Calculated properties

Calculations on the dissociation of adsorbed SiClF$_3$ into adsorbed SiF$_3$ and Cl on the Si/Ti-terminated Ti$_5$Si$_3$(0001) surface with optB88-vdW//rev-vdW-DF2 (remark: not checked against measurements; the program warned about an electronic state) yield a reaction energy for separately adsorbed reactants and products of -1.80 eV.

With RPBE//r2SCAN+rVV10, we obtain for the etch step (*N)2SiF2 + F2(g) → (*N)SiF3 + *NF (F2 breaking the Si-N back bond; once the site has reacted with 1 HF) on Si$_3$N$_4$ (amorphous, surface F: 4.3 nm⁻², surface NH: 4.3 nm⁻²) (Si site with initial bond lengths Si-F 1.58, 1.58 Å and Si-N 1.72, 1.74 Å, breaking the 1.74 Å bond, 1.16 nm² cell) (remark: not checked against measurements; its edge-sharing tetrahedra may be unusually reactive; one patch of a glass that a learned potential made; one site of one small amorphous model; the surface is metastable, as it has a lower form) an E$_{rxn}$ (product minus isolated reactants) of -3.24 eV.

Calculations on the elementary step RuCl2(CO)3* → RuCl2(CO)2* + CO* on RuAl(110) with mixed Al/Ru termination with RPBE//rev-vdW-DF2 (remark: this method puts whole depositions too far uphill) yield a reaction energy for separately adsorbed reactants and products of -0.75 eV.

Calculations on the reaction SiH2Cl* → SiH2* + Cl* (decomposition of an adsorbed fragment; the group's Cl moves to a surface Si atom that is three or more bonds from its site, and its Si atom bonds to a surface Si atom that is two bonds from its site) at the two atoms of one dimer (Si-SiH2Cl and Si-Cl) on otherwise clean Si(001) 2×1 surface with one Ge atom in the nearest equivalent outermost-layer site not bonded to the site (cell cross-section 2.36 nm² parallel to the surface) with HSE06-D3(BJ)//r2SCAN+rVV10 (remark: not checked against measurements; the reference surface relaxed to a lower form) yield a reaction energy for forming the product at the most favourable site found of -0.73 eV.

With RPBE//rev-vdW-DF2, we obtain for surface Al–CH$_3$CH(CH$_2$)CH$_3$ bond scission, Al(CH$_3$CH(CH$_2$)CH$_3$)3I* → Al(CH$_3$CH(CH$_2$)CH$_3$)2I* + CH$_3$CH(CH$_2$)CH$_3$*, on the Al-terminated (110) surface of D023 ZrAl$_3$ (remark: this method puts whole depositions too far uphill; an adsorbate has partly split) a reaction energy for separately adsorbed reactants and products of -0.22 eV.

Calculations on the reaction O-SiH2(NHtBu)* + OH → O-SiH2(OH)* + NHtBu (ligand's substitution by a radical; following O-H* + SiH2(NHtBu)2 → O-SiH2(NHtBu)* + tBuNH2; the grafted Si is bonded to one O of the surface) on silanol-terminated SiO$_2$(101) in the α-cristobalite structure, α$_{OH}$ = 4.9 OH/nm² (single silanols only) (cell cross-section 1.63 nm² parallel to the surface) with rev-vdW-DF2//r2SCAN+rVV10 (remark: not checked against measurements) yield an energy change on going from the separated reactants to the separated products of -0.77 eV, a reaction energy at the most stable site found, from separated reactants to separated products of -1.17 eV, a reaction energy from separated reactants to adsorbed products, before desorption of -1.66 eV and a desorption energy of the volatile product of 0.89 eV.

With RPBE//rev-vdW-DF2, we obtain for CH$_3$CH$_2$I* → CH$_3$CHI* + H* on Cp-precovered Ir(111) (1.9 Cp/nm²) (1.61 nm² of surface per periodic cell) (remark: not checked against measurements; the layer has a lower arrangement that the search missed) a reaction energy for separately adsorbed reactants and products of 0.44 eV.

Calculations on the reaction Si-O + HBr → Si-Br + H-O of one molecule with one Si-O bond in fluorosilicate glass (SiOF) with 7% F (modelled as Si36F8O68) (mean over 3 typical bonds) with r2SCAN on r2SCAN+rVV10 geometries (remark: the same calculation in r2SCAN+rVV10 missed its lab check on reaction energies; the glass is a bond-switching model; at some sites the attacked bond doesn't fully break) yield an overall reaction energy from the free gas molecule and guest-free glass to the product (negative if downhill) of 1.45 eV.

With rev-vdW-DF2, we obtain for the reaction NiCl2* → NiCl* + Cl* on Ni/Si-terminated NiSi(111) precovered with 2.6 H per nm² (1.16 nm² cell) (remark: this method puts whole depositions too far uphill; the layer rearranges into a higher form than its reference, and a lower one may exist; it may split as it lands) a reaction energy for separately adsorbed reactants and products of -0.20 eV.

Calculations on the reaction TaHCp2(NH)* → TaCp2(NH)* + H* on N-terminated ε-TaN(10-11) with RPBE//rev-vdW-DF2 (remark: this method puts whole depositions too far uphill) yield a reaction energy for separately adsorbed reactants and products of -0.54 eV.

Calculations on the reaction In(CH3)2* → InCH3* + CH3* (decomposition of an adsorbed fragment; the group's CH3 moves to a surface Ge atom that is three or more bonds from its site, and its In atom bonds to a surface Ge atom that is two bonds from its site) at the two atoms of one dimer (Ge-In(CH3)2 and Ge-CH3) on otherwise clean Ge(001)-2×1 (2.56 nm² cell) with rev-vdW-DF2//r2SCAN+rVV10 (remark: not checked against measurements; the reference surface relaxed to a lower form) yield an energy change of the reaction of -0.63 eV and a reaction energy for forming the product at the most favourable site found of -0.92 eV.

Calculations on the dissociation of adsorbed SiBrN(CH$_3$)$_2$ into adsorbed SiN(CH$_3$)$_2$ and Br on Si/Ti-terminated C54 TiSi$_2$(131) (a < b < c setting) with rev-vdW-DF2 (remark: not checked against measurements; a pose with a barely broken bond is lower) yield a reaction energy for separately adsorbed reactants and products of -1.21 eV.

Calculations on CH$_3$CH$_2$OH* → CH$_2$CH$_2$OH* + H* on acac-precovered Ru(0001) (2.5 acac/nm²) (1.59 nm² cell, acac: acetylacetonate) with optB88-vdW//rev-vdW-DF2 (remark: not checked against measurements) yield a reaction energy for separately adsorbed reactants and products of 0.23 eV.

Calculations on the reaction SiH3OCH(CH2N(CH3)2)(CH3)* → SiH2OCH(CH2N(CH3)2)(CH3)* + H* on Ni(111) with r2SCAN+rVV10//rev-vdW-DF2 (remark: not checked against measurements) yield a reaction energy for separately adsorbed reactants and products of -2.37 eV.

With RPBE//r2SCAN+rVV10, we obtain for the reaction Pt(MeCp)Me3 → Pt(MeCp)Me2* + Me* (dissociative adsorption) on clean aluminum (111) surface (cell cross-section 1.10 nm² parallel to the surface) (remark: not checked against measurements; other bonds change too) an energy change on going from the separated reactants to the product of -1.15 eV.

Calculations on the reaction O-H* + (O)2Ta(NMe2)3* → (O)3Ta(NMe2)2* + HNMe2 (later ligand exchange; following O-H* + Ta(NMe2)5 → O-Ta(NMe2)4* + HNMe2 and then O-H* + O-Ta(NMe2)4* → (O)2Ta(NMe2)3* + HNMe2; the grafted Ta is bonded to two O and one OH of the surface) on hydroxylated Al$_2$O$_3$(0001) of the α phase, with 15.3 bridging OH groups per nm² (calculated in a cell of 1.37 square nanometers) with rev-vdW-DF2//r2SCAN+rVV10 (remark: not checked against measurements) yield an energy of reaction including desorption of the gaseous product of 1.88 eV, a ΔE (reaction, separated products, best site found) of -0.18 eV, an E$_{adsorbed}$ products − E$_{reactants}$, before desorption of 0.35 eV and an energy of desorption of the volatile reaction product of 1.54 eV.

Calculations on the reaction Al(EtCp)* → Al* + (EtCp)* on Al-terminated Ni2Al3(10-11) with optB88-vdW//rev-vdW-DF2 (remark: this method puts whole depositions too far uphill) yield a reaction energy for separately adsorbed reactants and products of -0.81 eV.

With r2SCAN+rVV10//rev-vdW-DF2, we obtain for the dissociation of adsorbed SiBr$_3$ into adsorbed SiBr$_2$ and Br on Mo/Si-terminated tetragonal MoSi$_2$(110) (remark: not checked against measurements) a reaction energy for separately adsorbed reactants and products of -0.38 eV.

Calculations on the reaction Al(N(CH3)2)2* → Al(N(CH3)2)* + N(CH3)2* on Al/Rh-terminated RhAl(110) precovered with 11.9 Al per nm² (1.01 nm² of surface per periodic cell) with RPBE//rev-vdW-DF2 (remark: this method puts whole depositions too far uphill) yield a reaction energy for separately adsorbed reactants and products of -0.11 eV.

Calculations on N$_2$O* → N$_2$* + O* on Rh(111) with 2.5 Me-amd per nm² (1.57 nm² cell, Me-amd: N,N'-dimethylacetamidinate) with r2SCAN+rVV10//rev-vdW-DF2 (remark: not checked against measurements; the slab's lower magnetic state isn't used) yield a reaction energy for separately adsorbed reactants and products of -2.50 eV.

Calculations on HCOOH(ads) → CHOH(ads) + O(ads) on Mo(321) at an I precoverage of 5.4 nm⁻² (1.11 nm² of surface per periodic cell) with optB88-vdW//rev-vdW-DF2 (remark: not checked against measurements; the layer rearranges into a higher form than its reference, and a lower one may exist) yield a reaction energy for separately adsorbed reactants and products of -0.97 eV.

Calculations on the reaction Al(CH3CH(CH2)CH3)(Me-amd)* → Al(CH3CH(CH2)CH3)* + Me-amd* on Al/Cu-terminated η2-CuAl(001) (axes b < c < a) (Me-amd: N,N'-dimethylacetamidinate) with r2SCAN+rVV10//rev-vdW-DF2 (remark: this method puts whole depositions too far uphill) yield a reaction energy for separately adsorbed reactants and products of 0.63 eV.

With rev-vdW-DF2, we obtain for the reaction SiH2Cl2* → SiH2Cl* + Cl* on Si-terminated tetragonal WSi2(112) precovered with 12.9 O per nm² (1.24 nm² cell) (remark: not checked against measurements; the surface itself rearranges; may include a further rebuilding of the surface) a reaction energy for separately adsorbed reactants and products of -0.31 eV.

Calculations on the reaction Ga(C2H5)3(g) → Ga(C2H5)2* + C2H5* (dissociative adsorption) at the two atoms of one dimer (bare As and bare As) on clean AlAs(001) with the c(4×4)β reconstruction (at the center dimer of a dimer block, 1.28 nm² supercell) with RPBE//r2SCAN+rVV10 (remark: not checked against measurements; other bonds change too) yield an energy change on going from the separated reactants to the product of 1.12 eV.

With r2SCAN+rVV10//rev-vdW-DF2, we obtain for Pt(CH$_3$)$_2$(CO)$_2$* → Pt(CH$_3$)$_2$(CO)* + CO* on Pt(111) (remark: this method puts whole depositions too far uphill) a reaction energy for separately adsorbed reactants and products of -0.38 eV.

With rev-vdW-DF2//r2SCAN+rVV10, we obtain for the reaction C2H2(g) → C2H2* (addition to dangling bonds; one C atom bonds to each site) at two top atoms that face each other across a trough (bare Si and bare C) on otherwise H-covered 4H-SiC(11-20) (1.07 nm² cell) (remark: not checked against measurements) an energy change on going from the separated reactants to the product of -4.60 eV.

With r2SCAN on r2SCAN+rVV10 geometries, we obtain for the reaction W-O + HF → W-F + H-O of one molecule with one W-O bond in amorphous-phase WO$_3$ (typical W–O bond (1.69 Å) whose attacked W has 6 O neighbours and whose leaving O has 1 W neighbours) (remark: the same calculation in r2SCAN+rVV10 missed its lab check on reaction energies; a learned potential made the glass; its cells are open ones, with large voids; the search is unsure in glasses with a metal; the attacked bond doesn't fully break) an overall reaction energy from the free gas molecule and guest-free glass to the product (negative if downhill) of -0.10 eV.

Calculations on the etch step *Ga + *SbH2 + HF(g) → *Ga-F + SbH3(g) (HF turning SbH2 into SbH3; once the site has reacted with 2 HF) on clean GaSb(110) (simulation cell with a 1.58 nm² cross-section parallel to the surface) with r2SCAN+rVV10 (remark: not checked against measurements; other bonds change too; the reference surface relaxed to a lower form) yield a reaction energy from the separated reactants to the separated products, at the best site found of -0.03 eV.

Calculations on the reaction Ge-Se + H2S → Ge-SH + H-Se of one molecule with one Ge-Se bond in amorphous GeSe2 (mean over 3 typical bonds) with r2SCAN on r2SCAN+rVV10 geometries (remark: the same calculation in r2SCAN+rVV10 missed its lab check on reaction energies; a learned potential made the glass; at some sites it includes a lasting rearrangement of the glass) yield an overall reaction energy from the free gas molecule and guest-free glass to the product (negative if downhill) of 0.82 eV.

With RPBE//r2SCAN+rVV10, we obtain for the reaction O-H* + ZrCl4 → O-ZrCl3* + HCl (first ligand exchange) on amorphous InGaZnO4 with 6.9 OH per nm² (1.16 nm² cell) (remark: not checked against measurements; one patch of a glass that a learned potential made; other bonds change too) a final-state energy with the by-product desorbed, referenced to the isolated reactants of -0.23 eV, a reaction energy from isolated reactants to adsorbed products (before desorption) of -0.16 eV and an energy of desorption of the volatile reaction product of -0.08 eV.

With RPBE//rev-vdW-DF2, we obtain for the reaction Al(CH3)ClI* → Al(CH3)I* + Cl* on Al/Cu-terminated θ-CuAl2(101) (remark: this method puts whole depositions too far uphill) a reaction energy for separately adsorbed reactants and products of 0.01 eV.

With RPBE//r2SCAN+rVV10, we obtain for the etch step (*N)(*O)2Si(OH) + H2O(g) → (*O)2Si(OH)2 + *NH (H2O breaking the Si-N back bond) on amorphous Si$_2$N$_2$O with 1.7 × 10¹⁴ NH$_2$/cm², 3.4 × 10¹⁴ OH/cm² and 3.4 × 10¹⁴ NH/cm² (four-coordinate Si site, Si-O = 1.62/1.63/1.63 Å and Si-N = 1.71 Å in the initial state, 1.71 Å bond dissociates, 1.18 nm² periodic cell) (remark: not checked against measurements; its edge-sharing tetrahedra may be unusually reactive; one patch of a glass that a learned potential made; one site of one small amorphous model; the surface is metastable, as it has a lower form) an E$_{rxn}$ (product minus isolated reactants) of 0.45 eV.